Computed values

formula  system  theory  remark  activation energy along the proposed path, from the adsorbed reactant [eV]  energy of the highest point on the proposed path relative to the gas-phase reactant [eV]
dissociation of adsorbed MoBr₄ into adsorbed MoBr₃ and Br on Si-precovered Mo(110) (10.7 Si atoms per nm²)  surface cell area 1.12 nm²  RPBE//rev-vdW-DF2  no saddle was found on the path  0.12  -0.79